Computed values

| Formula | Symmetry | System | Method | Result |
|---|---|---|---|---|
| Ni2Yb | Fd-3m | neutral Yb-site vacancy, cell size N_atoms = 24 | HISS | spin polarization near the Fermi level -36.24 %; cell spin magnetic moment 6.228 μ_B; largest local magnetic moment (spin contribution) 0.772 μ_B |
| Cu2O4Sc | C2/c | Zr substituting for Sc, site fraction 1/4 | r2SCAN+D3(BJ)-ATM | spin polarization near the Fermi level 94.08 %; cell spin magnetic moment 5 μ_B; largest local magnetic moment (spin contribution) 0.454 μ_B |
| Cu3Ni | P4/mmm | (110) facet, t_film = 3.5 Å | r2SCAN+rVV10 | spin polarization near the Fermi level -59.73 %; largest local magnetic moment (spin contribution) 0.721 μ_B |
| I3Ni | R-3 | two-dimensional (2D) nanosheet, 1 monolayer | r2SCAN+rVV10 | spin polarization near the Fermi level 79.61 %; largest local magnetic moment (spin contribution) 1.040 μ_B |